Calculated properties

LDA predicts that InNiSb (F-43m) (remark: without LO-TO splitting) has a highest Γ-point phonon frequency of 163 cm-1. rVV10 predicts that S7Sn4Te (No. 156) ((0001) in-plane biaxial strain of -1.5%) (remark: without LO-TO splitting) has a highest Γ-point phonon frequency of 306 cm-1. HSE06+D3(BJ) gives C2H5N7O4 (No. 14) (remark: without LO-TO splitting) a highest Γ-point phonon frequency of 3468 cm-1. PBEsol predicts that Mg2N4SiSn (No. 82) (remark: without LO-TO splitting) has a highest Γ-point phonon frequency of 767 cm-1. SevenNet-l3i5 (machine-learned potential) predicts that the strontium lanthanum ruthenium oxide SrLa2RuO6 (No. 148) (remark: without LO-TO splitting) has a highest Γ-point phonon frequency of 588 cm-1. PET-OMat-S (machine-learned potential) gives the tantalum cobalt germanide TaCo4Ge6 (No. 121) (remark: without LO-TO splitting) a highest Γ-point phonon frequency of 339 cm-1. PET-MAD-S 1.6 (machine-learned potential) gives the hafnium tungsten titanium carbide HfWTi3C5 (No. 160) (remark: without LO-TO splitting) a highest Γ-point phonon frequency of 705 cm-1. PBEsol predicts that C4H12Cl2CoN20 (P4nc) (at 4 GPa) (remark: without LO-TO splitting) has a highest Γ-point phonon frequency of 3431 cm-1.